Simulation summary

| formula | system | method | remark | result |
|---|---|---|---|---|
| oxygen interstitial defect in a-In-Zn-O, In/Zn = 1/1 | at a site where it rests at charge 0 as a peroxide ion, with O bonded to Zn at 1.99 Å, Zn at 2.16 Å, In at 2.21 Å, and O bonded to Zn at 2.12 Å, Zn at 2.19 Å, In at 2.30 Å, Fermi level at the conduction band minimum, against ½O2 | DD-PBE0 | a learned potential made the glass; not checked against measurements, and a related check on crystals missed; one site in one model; includes a lasting rearrangement of the glass | formation energy (charge -2) -1.01 eV |
| Co(CH2CHCH2)(CO)3* → Co(CH2CHCH)(CO)3* + H* on Co/Si-terminated CoSi(100) with 5.1 preadsorbed CH3 per nm² | in-plane cell area 1.56 nm² | harmonic transition-state theory on RPBE//rev-vdW-DF2 | may be too fast, as any rise to the separated fragments isn't counted | log10 of the reaction probability per collision from the gas (300 °C, if the layer doesn't block it) -19.5 |
| diffusion of the pair of substitutional Cl and a vacancy on Rh sites along the Σ5 (310)[001] symmetric tilt grain boundary in CsCl-type RhAl | - | r²SCAN | not checked against measurements | migration barrier (along [001]) 2.13 eV; migration barrier (along [1-30]) 4.44 eV; migration barrier in the easiest direction minus the bulk's -1.69 eV; migration barrier in the easiest direction minus the bulk's, plus the segregation energy -3.88 eV |
| CHOH on the methylcyclopentadienyl-modified Ir(111) slab (initial MeCp surface density 1.9 per nm²) | in-plane cell area 1.61 nm² | RPBE//rev-vdW-DF2 | the same calculation in rev-vdW-DF2 missed its lab check on clean surfaces | formation energy (against CH4(g), H2O(g) and H2(g)) 1.85 eV |
| P21/c HfO2 with 6.25% of the cations replaced by K, charge-balanced by O vacancies at 4.69% site concentration | zero external stress, random alloy modelled by one Hf30K2O61 SQS | r2SCAN+rVV10 | - | mean Bader charge of K 0.82 e; mean Bader charge of Hf 2.71 e; mean Bader charge of O -1.36 e |
| wurtzite BeO with Zn on 16.7% of the cation sites | stress-free, one quasi-random Be40Zn8O48 cell, uniform polarization reversal through the layered hexagonal structure | LDA | - | spontaneous polarization (half the charge switched along c) 118.1 μC/cm² |
| rutile SnO2 | Au_{Sn} center, spin-polarized, total moment 0 μB at charge state +1 and 1 μB at charge state 0 | HSE06 | such values missed their lab check | emission width at 0 K (hole capture at charge 0) 0.56 eV |
| amorphous In-Ga oxide (In:Ga = 1:2) | O atom (neighbours In at 2.11 Å (which has 5 O), Ga at 2.14 Å (5 O), In at 2.18 Å (6 O), In at 2.19 Å (5 O)), defect-free, quenched sample 5, 1 eV broadening, energy scale calibrated to ZnO's measured peak | LAK with a full core hole on r2SCAN geometries | not checked against measurements; a learned potential made the glass | peak cross-section of the O K-edge absorption (1st of 4 peaks) 1.21 Mb; peak cross-section of the O K-edge absorption (2nd of 4 peaks) 0.77 Mb; peak cross-section of the O K-edge absorption (3rd of 4 peaks) 0.81 Mb; peak cross-section of the O K-edge absorption (4th of 4 peaks) 0.36 Mb |